DFT results

## In2NP (R-3m, no. 166)
GGA-PBE results
mean density of states in a window of roughly ±0.2 eV centred on EF: 0.284 states/eV per atom

## SnCu3 (P6_3/mmc, no. 194)
rSCAN results
remark: doubtful
mean density of states in a window of roughly ±0.2 eV centred on EF: 0.279 states/eV per atom

## Zn2Ga (I4/mmm, no. 139)
PBE+D3 results
remark: doubtful: the k-mesh, or the interpolation on it, may be too coarse
mean density of states in a window of roughly ±0.2 eV centred on EF: 0.263 states/eV per atom

## Ni2GeSi2 (I4/mmm, no. 139)
GGA-PBEsol results
mean density of states in a window of roughly ±0.2 eV centred on EF: 0.468 states/eV per atom

## FeMnBi2O6 (R3, no. 146), -1% (0001) biaxial strain
GGA-PBEsol results
mean density of states in a window of roughly ±0.2 eV centred on EF: 0.396 states/eV per atom
electron spin polarization in an energy window around EF: -97.56 %
largest atomic spin magnetic moment: 3.465 Bohr magnetons
E_strain: 2.089 meV/atom
average in-plane stress (tensile positive): -2.681 GPa

## WGeSi (I4mm, no. 107), at 6 gigapascals
PBEsol+SOC results
mean density of states in a window of roughly ±0.2 eV centred on EF: 0.138 states/eV per atom

## BiAlPd4Y4 (P4/m, no. 83)
GGA-PBE results
mean density of states in a window of roughly ±0.2 eV centred on EF: 0.572 states/eV per atom

## In2Cu (P-3m1, no. 164), at 4 gigapascals
r²SCAN results
mean density of states in a window of roughly ±0.2 eV centred on EF: 0.302 states/eV per atom
mean Fermi speed: 11.67 10⁵ m/s

## NiCoRuSi6 (P3m1, no. 156), +3% biaxial strain parallel to (0001), zero out-of-plane strain
GGA-PBEsol results
mean density of states in a window of roughly ±0.2 eV centred on EF: 0.390 states/eV per atom
average in-plane stress (tensile positive): 9.716 GPa

## FeCoMn2 (Fm-3m)
GGA-PBE results
mean density of states in a window of roughly ±0.2 eV centred on EF: 0.929 states/eV per atom
mean Fermi speed: 2.809 10⁵ m/s
electron spin polarization in an energy window around EF: 76.84 %
largest atomic spin magnetic moment: 2.283 Bohr magnetons

## InCuAg2 (Pmm2, no. 25)
PBE+SOC results
mean density of states in a window of roughly ±0.2 eV centred on EF: 0.336 states/eV per atom

## CuAl2 (P-3m1, no. 164), -1% (0001) biaxial strain
WC results
mean density of states in a window of roughly ±0.2 eV centred on EF: 0.221 states/eV per atom
mean Fermi speed: 10.79 10⁵ m/s
E_strain: 1.833 meV/atom
average in-plane stress (tensile positive): -2.035 GPa

## GeSi2C2Sn (P3m1, no. 156)
GGA-PBEsol results
mean density of states in a window of roughly ±0.2 eV centred on EF: 0.134 states/eV per atom

## Mn3Pt3Fe2 (P4mm, no. 99)
GGA-PBEsol results
remark: doubtful
mean density of states in a window of roughly ±0.2 eV centred on EF: 1.082 states/eV per atom
electron spin polarization in an energy window around EF: -11.64 %
largest atomic spin magnetic moment: 2.618 Bohr magnetons

## SnAlLi5Ag (R3m, no. 160)
revPBE+D3(BJ) results
mean density of states in a window of roughly ±0.2 eV centred on EF: 0.311 states/eV per atom

## RuCoSi4 (R-3m)
LDA results
mean density of states in a window of roughly ±0.2 eV centred on EF: 0.354 states/eV per atom

## Hg2AsCl (P3m1, no. 156), cell parameters taken from Cd2AsCl
GGA-PBEsol results
mean density of states in a window of roughly ±0.2 eV centred on EF: 0.168 states/eV per atom

## Mn6In2CN (P4/mmm), -1.5% biaxial strain in the (001) plane
GGA-PBE results
mean density of states in a window of roughly ±0.2 eV centred on EF: 0.777 states/eV per atom
electron spin polarization in an energy window around EF: -24.98 %
largest atomic spin magnetic moment: 1.479 Bohr magnetons

## PdCoSi2 (P2_1, no. 4), -4.5% (001) biaxial strain
GGA-PBEsol results
mean density of states in a window of roughly ±0.2 eV centred on EF: 0.392 states/eV per atom
E_strain: 31.68 meV/atom
average in-plane stress (tensile positive): -7.882 GPa

## Cu3Au-type InPt3
GGA-PBE results
remark: doubtful
mean density of states in a window of roughly ±0.2 eV centred on EF: 0.739 states/eV per atom

## RuMo (P-6m2, no. 187), +2% uniaxial deformation along [11-20]
GGA-PBE results
mean density of states in a window of roughly ±0.2 eV centred on EF: 0.975 states/eV per atom
mean Fermi speed: 4.704 10⁵ m/s
E_strain: 4.979 meV/atom
uniaxial stress (tension positive): 4.870 GPa

## Ta2AlN3 (P-6m2), at 4 GPa
WC results
mean density of states in a window of roughly ±0.2 eV centred on EF: 0.034 states/eV per atom

## ZrCu (Cm, no. 8), +1% biaxial strain parallel to (001), zero out-of-plane strain
GGA-PBEsol results
mean density of states in a window of roughly ±0.2 eV centred on EF: 1.016 states/eV per atom

## Hf2GeSiTe2 (P-4m2), +2% biaxial strain in the (001) plane
optB88-vdW results
remark: doubtful
mean density of states in a window of roughly ±0.2 eV centred on EF: 0.222 states/eV per atom